Computed values

r2SCAN+D3(BJ) gives trigonal In$_2$SeS (P3m1, no. 156) a directional harmonic mean hole mass ⟨1/m$_h$*⟩⁻¹ of 0.293 m_0.
DFT-r2SCAN gives trigonal InMgBiH$_6$ (indium magnesium bismuth hydride) (P3m1, no. 156) a directional harmonic mean hole mass ⟨1/m$_h$*⟩⁻¹ of 0.916 m_0.
DFT-PBE gives a 2D sheet of GaTe (gallium telluride) (+0.75% biaxial strain in its plane) a directional harmonic mean hole mass ⟨1/m$_h$*⟩⁻¹ of 1.647 m_0, an elastic strain energy of 0.674 meV per atom and an average in-plane stress σ$_{2D}$ (+ tensile, − compressive) of 0.502 N/m.
DFT-PBEsol predicts that Mg2ZnO3 (P3m1) (-0.8% biaxial strain in the (0001) plane) has a directional harmonic mean hole mass ⟨1/m$_h$*⟩⁻¹ of 0.980 m_0, an elastic strain energy of 0.990 meV per atom and an average in-plane stress (tensile positive) of -1.551 GPa.
rVV10 gives tetragonal ZnSn$_3$O$_4$ (zinc tin oxide) (P4mm, no. 99) a directional harmonic mean hole mass ⟨1/m$_h$*⟩⁻¹ of 0.909 m_0.
DFT-PBEsol gives monoclinic Li$_8$SrCdB$_4$O$_{12}$ (P2/m, no. 10) (remark: doubtful) a directional harmonic mean hole mass ⟨1/m$_h$*⟩⁻¹ of 5.742 m_0.
revPBE gives orthorhombic La$_2$YAlO$_6$ (lanthanum yttrium aluminum oxide) (Amm2, no. 38) a directional harmonic mean hole mass ⟨1/m$_h$*⟩⁻¹ of 1.181 m_0.
DFT-PBE predicts that pre-perovskite PbTiO$_3$ (I4/m, no. 87) (-2% uniaxial strain along [001]) has a directional harmonic mean hole mass ⟨1/m$_h$*⟩⁻¹ of 1.281 m_0, an elastic strain energy of 2.604 meV per atom and a uniaxial stress (tension positive) of -2.684 GPa.
mBJ predicts that cubic Cs$_2$LiIrC$_6$N$_6$ (Fm-3m, no. 225) (+3.6% biaxial strain in the (001) plane) (remark: doubtful) has a directional harmonic mean hole mass ⟨1/m$_h$*⟩⁻¹ of 2.551 m_0.
DFT-PBE predicts that tetragonal Ba$_3$SnTi$_2$O$_9$ (barium tin titanium oxide) (P4/mmm, no. 123) (remark: doubtful) has a directional harmonic mean hole mass ⟨1/m$_h$*⟩⁻¹ of 1.200 m_0.
r2SCAN+D3(BJ) predicts that In4Se3S (Cm) has a directional harmonic mean hole mass ⟨1/m$_h$*⟩⁻¹ of 0.263 m_0.
PBE+D3(BJ) gives InGa3S4 (P3m1) a directional harmonic mean hole mass ⟨1/m$_h$*⟩⁻¹ of 0.369 m_0, a Hill shear modulus of 20.66 GPa, an E$_{VRH}$ of 51.22 GPa, a single-crystal elastic constant C11 of 99.46 GPa and a single-crystal elastic constant C12 of 28.16 GPa.
DFT-PBEsol predicts that trigonal Ca$_6$P$_3$Br$_2$Cl (P31m, no. 157) (remark: doubtful) has a directional harmonic mean hole mass ⟨1/m$_h$*⟩⁻¹ of 1.184 m_0.
DFT-PBEsol predicts that MgHfSi2O7 (C2) (+2.4% biaxial strain in the (010) plane) has a directional harmonic mean hole mass ⟨1/m$_h$*⟩⁻¹ of 2.381 m_0.
GFN1-xTB (tight binding) gives monoclinic SnSi$_5$Ge$_6$ (Cm, no. 8) (remark: doubtful: the gap is so narrow that the bands may be inverted) a directional harmonic mean hole mass ⟨1/m$_h$*⟩⁻¹ of 0.186 m_0.
DFT-PBEsol gives monoclinic TaNbO$_5$ (tantalum niobium oxide) (Pm, no. 6) (remark: doubtful) a directional harmonic mean hole mass ⟨1/m$_h$*⟩⁻¹ of 2.107 m_0.
DFT-PBE gives TiSiO4 (Pnc2) (-3% biaxial strain in the (001) plane) a directional harmonic mean hole mass ⟨1/m$_h$*⟩⁻¹ of 1.524 m_0, an elastic strain energy of 28.73 meV per atom and an average in-plane stress (tensile positive) of -16.43 GPa.
GFN1-xTB (tight binding) predicts that orthorhombic WMoSe$_4$ (tungsten molybdenum selenide) (Pmma, no. 51) (remark: doubtful: it relaxed to a cell whose proportions differ from the given one's by over 8%) has a directional harmonic mean hole mass ⟨1/m$_h$*⟩⁻¹ of 1.172 m_0.
PBEsol+D3 predicts that monoclinic K$_4$Na$_4$SiGe$_3$As$_8$ (C2, no. 5) (-3.6% biaxial strain in the (001) plane) (remark: doubtful) has a directional harmonic mean hole mass ⟨1/m$_h$*⟩⁻¹ of 1.152 m_0.
DFT-PBE gives α-Sr$_3$P$_2$O$_8$ (+0.8% biaxial strain in the (0001) plane) a directional harmonic mean hole mass ⟨1/m$_h$*⟩⁻¹ of 2.071 m_0, an elastic strain energy of 0.848 meV per atom and an average in-plane stress (tensile positive) of 1.530 GPa.
GFN1-xTB (tight binding) gives trigonal GeTi$_3$O$_8$ (P312, no. 149) (-4.5% uniaxial strain along [0001]) a directional harmonic mean hole mass ⟨1/m$_h$*⟩⁻¹ of 2.364 m_0, an elastic strain energy of 9.978 meV per atom and a uniaxial stress (tension positive) of -3.326 GPa.
revTPSS gives tetragonal KLaSn$_2$O$_6$ (potassium lanthanum tin oxide) (P4/mmm, no. 123) (remark: doubtful) a directional harmonic mean hole mass ⟨1/m$_h$*⟩⁻¹ of 1.956 m_0.
DFT (LDA) predicts that rhombohedral ScZnAlO$_4$ (scandium zinc aluminum oxide) (R3m, no. 160) (remark: doubtful) has a directional harmonic mean hole mass ⟨1/m$_h$*⟩⁻¹ of 1.711 m_0.
WC+U gives monoclinic AgCuCr$_2$O$_4$ (silver copper chromium oxide) (C2/m, no. 12) (remark: doubtful) a directional harmonic mean hole mass ⟨1/m$_h$*⟩⁻¹ of 2.987 m_0.